{"compound": "amorphous Ga-Zn oxide (Ga:Zn = 2:1)", "system": "Ga atom (bonded to 4 O; 3.77 Å from the defect) at an O vacancy (charge +2; the missing O was bonded to 3 Ga; nearest metals Ga at 1.9 Å, Ga at 1.9 Å, Ga at 2.1 Å, Ga at 3.2 Å and Zn at 3.5 Å)", "method": "DFT (r2SCAN)", "remark": "not checked against measurements; a learned potential made the glass; includes a lasting rearrangement of the glass; without the cell's charged background, about 0.2 eV higher per unit of positive charge; with the core hole its sign may differ", "initial-state Ga 1s binding-energy shift (relative to its element's mean in the defect-free film) [eV]": 0.52, "initial-state Ga 1s binding-energy shift (relative to the same atom without the defect) [eV]": 0.19}
{"compound": "amorphous InGaZnO4 (cooled at 3 K/ps)", "system": "Ga atom (bonded to 5 O; 3.74 Å from the defect) at interstitial H (charge +1; as a hydroxyl; nearest metals In at 2.6 Å, In at 2.6 Å, In at 2.6 Å, Zn at 2.7 Å and Zn at 3.0 Å)", "method": "DFT (r2SCAN)", "remark": "not checked against measurements; a learned potential made the glass; without the cell's charged background, about 0.2 eV higher per unit of positive charge; with the core hole its sign may differ", "initial-state Ga 1s binding-energy shift (relative to its element's mean in the defect-free film) [eV]": -0.18, "initial-state Ga 1s binding-energy shift (relative to the same atom without the defect) [eV]": 0.08}
{"compound": "amorphous In-Ga oxide (In:Ga = 1:2)", "system": "Ga atom (bonded to 4 O and 1 H; to 5 O without the defect; 1.72 Å from the defect) at an O vacancy with one H 3.6 Å away (charge -1; as H on metal; the missing O was bonded to 1 In and 2 Ga; the metals nearest to the vacant site are In at 1.5 Å, Ga at 1.7 Å, In at 2.5 Å, Ga at 3.0 Å and Ga at 3.3 Å)", "method": "DFT (r2SCAN)", "remark": "not checked against measurements; a learned potential made the glass; metals trap two of the electrons, and in HSE06 such forms are almost never as stable as charge +1; without the cell's charged background, about 0.2 eV higher per unit of positive charge; with the core hole its sign may differ", "initial-state Ga 1s binding-energy shift (relative to its element's mean in the defect-free film) [eV]": 0.06, "initial-state Ga 1s binding-energy shift (relative to the same atom without the defect) [eV]": 0.41}
{"compound": "In-Ga-Zn oxide (amorphous, 1:3:2 metal atomic ratio)", "system": "Ga atom (bonded to 5 O; to 4 O without the defect; 2.81 Å from the defect) at an O vacancy (charge +2; the missing O was bonded to 1 In and 2 Ga; nearest metals In at 2.2 Å, Ga at 2.4 Å, Ga at 2.8 Å, Ga at 2.9 Å and Zn at 3.0 Å)", "method": "DFT (r2SCAN)", "remark": "not checked against measurements; a learned potential made the glass; without the cell's charged background, about 0.2 eV higher per unit of positive charge; with the core hole its sign may differ", "initial-state Ga 1s binding-energy shift (relative to its element's mean in the defect-free film) [eV]": -0.19, "initial-state Ga 1s binding-energy shift (relative to the same atom without the defect) [eV]": -0.03}
{"compound": "amorphous Ga-Zn oxide (Ga:Zn = 5:1)", "system": "Ga atom (neighbours O at 1.87, 1.87 and 1.95 Å; H at 1.56 Å; nearest metal Ga at 3.03 Å; 1.56 Å from the defect) at an O vacancy holding one H (charge +1; as H on metal; the missing O was bonded to 2 Ga and 1 Zn; nearest metals Ga at 1.8 Å, Ga at 2.2 Å, Zn at 2.4 Å, Ga at 2.9 Å and Ga at 3.1 Å)", "method": "DFT (r2SCAN)", "remark": "not checked against measurements; a learned potential made the glass; without the cell's charged background, about 0.2 eV higher per unit of positive charge; with the core hole its sign may differ", "initial-state Ga 1s binding-energy shift (relative to its element's mean in the defect-free film) [eV]": 0.52, "initial-state Ga 1s binding-energy shift (relative to the same atom without the defect) [eV]": 0.13}
{"compound": "amorphous In-Ga-Zn oxide (In:Ga:Zn = 1:2:1)", "system": "Ga atom (bonded to 5 O; 3.97 Å from the defect) at an O vacancy (charge +2; the missing O was bonded to 2 In and 1 Ga; nearest metals Ga at 2.4 Å, In at 2.4 Å, In at 2.4 Å, Zn at 3.0 Å and In at 3.6 Å)", "method": "DFT (r2SCAN)", "remark": "not checked against measurements; a learned potential made the glass; without the cell's charged background, about 0.2 eV higher per unit of positive charge; with the core hole its sign may differ", "initial-state Ga 1s binding-energy shift (relative to its element's mean in the defect-free film) [eV]": 0.23, "initial-state Ga 1s binding-energy shift (relative to the same atom without the defect) [eV]": 0.17}
{"compound": "amorphous In-Ga oxide (In:Ga = 1:5)", "system": "Ga atom (bonded to 4 O; to 5 O without the defect; 3.92 Å from the defect) at an O vacancy holding one H (charge -1; as H on metal; the missing O was bonded to 3 Ga; nearest metals Ga at 1.8 Å, Ga at 1.8 Å, Ga at 2.6 Å, Ga at 3.4 Å and Ga at 3.5 Å)", "method": "DFT (r2SCAN)", "remark": "not checked against measurements; a learned potential made the glass; metals trap two of the electrons, and in HSE06 such forms are almost never as stable as charge +1; includes a lasting rearrangement of the glass; without the cell's charged background, about 0.2 eV higher per unit of positive charge; with the core hole its sign may differ", "initial-state Ga 1s binding-energy shift (relative to its element's mean in the defect-free film) [eV]": -0.11, "initial-state Ga 1s binding-energy shift (relative to the same atom without the defect) [eV]": 0.00}
{"compound": "In-Ga-Zn oxide (amorphous, 2:1:2 metal atomic ratio)", "system": "Ga atom (bonded to 4 O; 2.72 Å from the defect) at interstitial H (charge -1; as a hydroxyl; nearest metals In at 2.6 Å, In at 2.7 Å, Ga at 2.7 Å, In at 2.8 Å and In at 3.0 Å)", "method": "DFT (r2SCAN)", "remark": "not checked against measurements; a learned potential made the glass; it may ionize in a larger cell; metals trap two of the electrons, and in HSE06 such forms are almost never as stable as charge +1; includes a lasting rearrangement of the glass; without the cell's charged background, about 0.2 eV higher per unit of positive charge; with the core hole its sign may differ", "initial-state Ga 1s binding-energy shift (relative to its element's mean in the defect-free film) [eV]": 0.38, "initial-state Ga 1s binding-energy shift (relative to the same atom without the defect) [eV]": 0.43}
{"compound": "In-Ga-Zn oxide (amorphous, 3:2:1 metal atomic ratio)", "system": "Ga atom (bonded to 4 O; 3.02 Å from the defect) at interstitial H (charge -1; as H on metal; nearest metals In at 1.8 Å, In at 2.2 Å, Ga at 3.0 Å, Zn at 3.6 Å and In at 3.7 Å)", "method": "DFT (r2SCAN)", "remark": "not checked against measurements; a learned potential made the glass; usually not the lowest form at this charge; includes a lasting rearrangement of the glass; without the cell's charged background, about 0.2 eV higher per unit of positive charge; with the core hole its sign may differ", "initial-state Ga 1s binding-energy shift (relative to its element's mean in the defect-free film) [eV]": 0.49, "initial-state Ga 1s binding-energy shift (relative to the same atom without the defect) [eV]": 0.29}
{"compound": "In-Ga-Zn oxide (amorphous, 2:3:1 metal atomic ratio)", "system": "Ga atom (bonded to 5 O; 3.34 Å from the defect) at interstitial H (charge -1; as H on metal; nearest metals Ga at 1.7 Å, In at 2.2 Å, Ga at 2.8 Å, Zn at 2.9 Å and In at 3.0 Å)", "method": "DFT (r2SCAN)", "remark": "not checked against measurements; a learned potential made the glass; usually not the lowest form at this charge; includes a lasting rearrangement of the glass; without the cell's charged background, about 0.2 eV higher per unit of positive charge; with the core hole its sign may differ", "initial-state Ga 1s binding-energy shift (relative to its element's mean in the defect-free film) [eV]": -0.23, "initial-state Ga 1s binding-energy shift (relative to the same atom without the defect) [eV]": 0.05}
{"compound": "amorphous Ga-Zn oxide (Ga:Zn = 1:1)", "system": "Ga atom (bonded to 4 O; 3.80 Å from the defect) at interstitial H (charge -1; as a hydroxyl; nearest metals Zn at 2.2 Å, Zn at 2.5 Å, Ga at 2.7 Å, Ga at 2.8 Å and Ga at 3.0 Å)", "method": "DFT (r2SCAN)", "remark": "not checked against measurements; a learned potential made the glass; metals trap two of the electrons; without the cell's charged background, about 0.2 eV higher per unit of positive charge; with the core hole its sign may differ", "initial-state Ga 1s binding-energy shift (relative to its element's mean in the defect-free film) [eV]": 0.10, "initial-state Ga 1s binding-energy shift (relative to the same atom without the defect) [eV]": -0.09}
{"compound": "Ga2O3 (amorphous)", "system": "Ga atom (bonded to 4 O; 3.57 Å from the defect) at an O vacancy (charge +2; the missing O was bonded to 3 Ga; nearest metals Ga at 2.2 Å, Ga at 2.5 Å, Ga at 2.5 Å, Ga at 3.0 Å and Ga at 3.6 Å)", "method": "DFT (r2SCAN)", "remark": "not checked against measurements; a learned potential made the glass; without the cell's charged background, about 0.2 eV higher per unit of positive charge; with the core hole its sign may differ", "initial-state Ga 1s binding-energy shift (relative to its element's mean in the defect-free film) [eV]": -0.14, "initial-state Ga 1s binding-energy shift (relative to the same atom without the defect) [eV]": -0.30}